First-principles data

BaH4O2Br2 (C2/c), N substituting for O, 1 in 16 | DSH (remark: doubtful: differences from other cells or methods may come from unequal k-meshes, smearings or other settings) | largest spin moment on one atom: 0.650 μB
AgAuPd₆ (#123), Pt(Pd) (next to 4 Ag and 8 Pd), site fraction 1/24 | DFT (PBEsol) | density of states within about 0.4 eV of the Fermi level: 1.158 states/eV per atom
(100) ordered Mg₀.₅Zn₀.₅Se surface (#31), d_slab = 10.2 Å | DFT (PBEsol) | surface energy: 0.45 J/m2
Ca₅Pd₂ (#15) | DFT (r2SCAN) | density of states within about 0.4 eV of the Fermi level: 0.564 states/eV per atom
(010) Mg₆SSe₅ surface (#12), d_slab = 5.7 Å | hybrid DFT (HSE06) | mean distance to the nearest neighbour: 2.620 Å | distance between the film's outermost nuclei: 3.905 Å | shortest distance between two atoms: 2.521 Å
ordered Hf₀.₈₇₅Zr₀.₁₂₅N (#2), S(N) (site 3 of 4), site fraction 1/16 | HISS | density of states within about 0.4 eV of the Fermi level: 0.254 states/eV per atom
Ba₃O₃S₄V₂ (#173), Nb(V) (3-fold site), site fraction 1/4 | DFT-LDA | density of states within about 0.4 eV of the Fermi level: 0.282 states/eV per atom | spin polarisation near the Fermi level: 68.65 % | net spin moment of the cell: 3.221 μB | largest spin moment on one atom: 1.440 μB
BiGaO₄ (#65) | mBJ | calculated widest gap near the Fermi level: 2.438 eV | calculated gap between filled and empty levels: 0.651 eV
CrMoW (#129) | hybrid DFT (HSE06) | density of states within about 0.2 eV of the Fermi level: 0.384 states/eV per atom
Hf5Si3 (P63/mcm), Ca substituting for Hf (15-fold site), 1 in 20 | OFR2 (remark: doubtful: it includes the strain energy of another functional's geometry) | substitution energy: 1.31 eV
CCoLa (#14) | OFR2 | density of states within about 0.4 eV of the Fermi level: 0.518 states/eV per atom
MoW₈ (#139), neutral Mo(W) (next to 2 Mo and 6 W), supercell of 27 atoms | r2SCAN+SOC | density of states within about 0.4 eV of the Fermi level: 0.441 states/eV per atom
CoPTa₄ (#124), Te(P), site fraction 1/4 | DFT (PBEsol) | density of states within about 0.4 eV of the Fermi level: 0.699 states/eV per atom
MnCr2TaO8, (010) film, about 10 Å thick (on the ordered crystal's own axes), with Se for the outermost O | hybrid DFT (HSE06) | density of states within about 0.2 eV of the Fermi level: 0.158 states/eV per atom | spin polarisation near the Fermi level: 84.05 % | largest spin moment on one atom: 3.138 μB
LaMg₉Sc₂ (#12), Zr(Sc), site fraction 1/6 | DFT (PBEsol) | substitution energy: 0.51 eV
Ba3MnN3 (P63/m), (0001) surface, 13.6 Å film | DFT (PBEsol) | density of states within about 0.2 eV of the Fermi level: 0.498 states/eV per atom | spin polarisation near the Fermi level: 69.34 % | largest spin moment on one atom: 0.815 μB
AgPt₂Se₄ (#141), N(Se), site fraction 1/16 | DFT-LDA | density of states within about 0.4 eV of the Fermi level: 0.386 states/eV per atom
S₂Zr (#166), nanosheet, 1 layer thick | r2SCAN+D3(BJ) | hole mass (harmonic mean over directions): 0.281 m_e
AgBO2 (C2/m), Si substituting for B, 1 in 8 | PBEsol+D3(BJ) | calculated widest gap near the Fermi level: 1.279 eV | calculated gap between filled and empty levels: 0.000 eV
Au₂Co₂Cu₄Ru (#71) | PBEsol+DMFT | largest lasting moment of a d shell in the paramagnet: 1.515 μB | largest instantaneous moment of a d shell: 1.814 μB | mass enhancement of the quasiparticles: 3.319
CoCu (#166) | hybrid DFT (HSE06) | calculated band gap: 0.00 eV
AgGaMg₂S₄ (#42) | evGW0@r2SCAN | onset of strong absorption (10 per μm): 4.671 eV | reflectance at 589 nm: 13.81 % | refractive index at 589 nm: 2.183 | extinction coefficient at 589 nm: 0.000 | refractive index at 193 nm: 2.579 | extinction coefficient at 193 nm: 0.851
(100) As₅Sc₄Ti surface (#87), d_slab = 8.4 Å | SCAN+rVV10 (remark: doubtful: it includes the strain energy of another functional's geometry) | surface energy: 1.20 J/m2
L12 Cu₃Pd (#221), Lu(Pd), site fraction 1/8 | TM (remark: doubtful: it includes the strain energy of another functional's geometry) | substitution energy: 0.48 eV